{"formula": "gas-phase dissociative ionization e⁻ + Ti(C5Me5)(OMe)3 → Ti(OMe)3⁺ + C5Me5 + 2 e⁻", "xc": "PBE0-D3(BJ)//ωB97X-D3(BJ)", "remark": "not checked against measurements", "thermochemical threshold energy at 0 K [eV]": 9.45}
{"formula": "TiF⁻ formation through loss of neutral NH2 in DEA to gaseous TiF(NH2)", "xc": "PBE0-D3(BJ)//ωB97X-D3(BJ)", "remark": "not checked against measurements", "thermochemical threshold energy at 0 K [eV]": 3.11}
{"formula": "gas-phase dissociative electron attachment e⁻ + Cu(nacnac)(CO) → Cu(CO) + nacnac⁻", "case": "nacnac: N,N'-dimethyl-2,4-pentanediiminato", "xc": "B2GP-PLYP-D3(BJ)//ωB97X-D3(BJ)", "remark": "not checked against measurements", "thermochemical threshold energy at 0 K [eV]": 3.10}
{"formula": "gas-phase ion-pair formation e⁻ + Se(OMe) → Se⁻ + OCH3⁺ (rearranged) + e⁻", "xc": "ωB97M-V//ωB97X-D3(BJ)", "remark": "not checked against measurements", "thermochemical threshold energy at 0 K [eV]": 7.53}
{"formula": "TaCl4⁻ formation through loss of neutral OAc in DEA to gaseous TaCl4(OAc)", "xc": "r2SCAN-D4//ωB97X-D3(BJ)", "remark": "not checked against measurements; a ground state's spin is unsure", "thermochemical threshold energy at 0 K [eV]": 2.43}
{"formula": "the gas-phase dissociative electron attachment e⁻ + SnCl4(SMe2) → SnCl4⁻ + Me2S", "xc": "ωB97M-V//ωB97X-D3(BJ)", "remark": "not checked against measurements", "thermochemical threshold energy at 0 K [eV]": -1.95}
{"formula": "OH-loss channel in gas-phase electron ionization of SnH2(OH) yielding 2 electrons and SnH2⁺ as loosely associated fragments", "xc": "B2GP-PLYP-D3(BJ)//ωB97X-D3(BJ)", "remark": "not checked against measurements", "thermochemical threshold energy at 0 K [eV]": 10.33}
{"formula": "electron-induced dipolar dissociation of gaseous NCl2Br into Cl⁻ and NClBr⁺", "xc": "PBE0-D3(BJ)//ωB97X-D3(BJ)", "remark": "not checked against measurements", "thermochemical threshold energy at 0 K [eV]": 7.77}
{"formula": "the gas-phase dissociative electron attachment e⁻ + Rh(thd) → Rh⁻ + thd", "case": "thd: 2,2,6,6-tetramethyl-3,5-heptanedionato", "xc": "PBE0-D3(BJ)//ωB97X-D3(BJ)", "remark": "not checked against measurements; a ground state's spin is unsure; an atom's spin-orbit lowering may be too small", "thermochemical threshold energy at 0 K [eV]": 2.38}
{"formula": "the gas-phase dissociative ionization e⁻ + CNMe → NMe⁺ (rearranged) + C + 2 e⁻", "case": "parent molecule: methyl isocyanide", "xc": "CCSD(T)//ωB97X-D3(BJ)", "thermochemical threshold energy at 0 K [eV]": 16.30}
{"formula": "gas-phase dissociative ionization e⁻ + TiCl4(NMe3) → TiCl3(NMe3) + Cl⁺ + 2 e⁻", "xc": "r2SCAN-D4//ωB97X-D3(BJ)", "remark": "not checked against measurements", "thermochemical threshold energy at 0 K [eV]": 16.44}
{"formula": "gas-phase dissociative ionization e⁻ + GeH2Et2 → GeHEt2 + H⁺ + 2 e⁻", "xc": "CCSD(T)//ωB97X-D3(BJ)", "remark": "not checked against measurements", "thermochemical threshold energy at 0 K [eV]": 17.24}
{"formula": "gas-phase dissociative electron attachment e⁻ + Si(CH2Ph)F3 → Si(CH2Ph)F2⁻ + F", "xc": "ωB97M-V//ωB97X-D3(BJ)", "remark": "not checked against measurements", "thermochemical threshold energy at 0 K [eV]": 4.99}
{"formula": "process HfClBr3(g) + e⁻ → HfBr3(g) + Cl⁺(g) + 2e⁻", "xc": "B2GP-PLYP-D3(BJ)//ωB97X-D3(BJ)", "remark": "not checked against measurements", "thermochemical threshold energy at 0 K [eV]": 18.15}
{"formula": "gas-phase dissociative ionization e⁻ + MoCl3(OEt) → MoCl3⁺ + OEt + 2 e⁻", "xc": "ωB97M-V//ωB97X-D3(BJ)", "remark": "not checked against measurements; a structure keeps a stray imaginary mode", "thermochemical threshold energy at 0 K [eV]": 12.30}
{"formula": "electron-induced dipolar dissociation of gaseous BOCl into O⁻ and BCl⁺", "xc": "PBE0-D3(BJ)//ωB97X-D3(BJ)", "remark": "not checked against measurements", "thermochemical threshold energy at 0 K [eV]": 16.58}